Computed values

crystal, symmetry, theory, result
In3Ir2HfY2, Amm2, r²SCAN, per-atom electron population of the occupied Y(4d) states 2.1; normalized first moment of the occupied Y 4d projected density of states about E_F -2.44 eV; per-atom electron population of the occupied Hf(5d) states 2.9; normalized first moment of the occupied Hf 5d projected density of states about E_F -2.78 eV; per-atom electron population of the occupied Ir(5d) states 8.1; normalized first moment of the occupied Ir 5d projected density of states about E_F -2.57 eV
In2CdCu2Se5, Cm, r²SCAN+rVV10, elastic modulus c46 -4.9 GPa
RbPuGeTe3, P21/m, r²SCAN+rVV10 shifted to the HSE06 gap, RI (long-wavelength limit) 2.84; clamped-ion dielectric permittivity ε(∞) 8.06; RI at 589 nm 3.12; zero-frequency electronic birefringence Δn(0) 0.590; double refraction for 589 nm light 0.668; direct absorption edge (α = 1 μm⁻¹) 1.34 eV
AuPd6Pu, P4/mmm, r²SCAN, calculated band gap with SOC 0.00 eV
indium digermanate, Fd-3m, r²SCAN, per-atom electron population of the occupied In(5s) states 0.6; centroid of the occupied In 5s PDOS (E_VBM = 0) -5.33 eV; per-atom electron population of the occupied In(5p) states 0.7; centroid of the occupied In 5p PDOS (E_VBM = 0) -3.53 eV; per-atom electron population of the occupied Ge(4s) states 0.6; centroid of the occupied Ge 4s PDOS (E_VBM = 0) -7.60 eV
PtCs2I2Cl4, I4/mmm, r²SCAN+rVV10, electron effective mass m_n* (density of states) 0.37 m0; effective density of states at the conduction band edge at 300 K 5.6e+18 per cm³; energy separation between the two lowest conduction bands 1.71 eV; hole effective mass 0.097 m0; density of states effective mass of holes 2.0 m0; 300 K effective density of valence-band states N_V 7.2e+19 per cm³
InZnPdIr, F-43m, r²SCAN, average volume per atom 15 Å³/atom
Sc4Ru2ZnGa, R-3m, r²SCAN, formation enthalpy -0.6 eV per atom
Au6ScY2, C2/m, r²SCAN, average partial charge on yttrium by Bader partitioning 1.80 e; average partial charge on scandium by Bader partitioning 1.70 e; average partial charge on gold by Bader partitioning -0.88 e
Tl3BiI4Br2, C2, r²SCAN+rVV10, formation energy relative to the convex hull 56 meV/atom; atomisation energy per atom 2.53 eV per atom; density ρ 5.83 g/cc; E_form (SOC) -0.604 eV per atom
C14H14N4O3S, P2_1, r²SCAN+rVV10 shifted to the HSE06 gap, 589 nm refractive index for polarization 32° off the c-axis 1.60; RI at 589 nm (vibration direction 39° from a) 1.93; refractive index along the b axis at 589 nm 1.97
AgNiMg4La2, Amm2, r²SCAN, average volume per atom 24 Å³/atom
Ag3KS2, Fd-3m, r²SCAN shifted to the HSE06 gap, direct-transition absorption coefficient α(589 nm) 0.00 per μm; ideal PCE at 0.5 μm absorber thickness (direct transitions only) 7.3 %
AuRuY2, P4/mmm, r²SCAN, Fermi-level density of states g(E_F) in the presence of SOC 0.52 per eV per atom
iron platinum, Cm, r²SCAN, Fermi-level density of states g(E_F) in the presence of SOC 0.63 per eV per atom; cohesive energy E_c including the spin-orbit interaction 5.11 eV per atom
Ga2Yb, P6/mmm, r²SCAN, maximum ρλ over the transport axes 13.9 ×10⁻¹⁶ Ω m²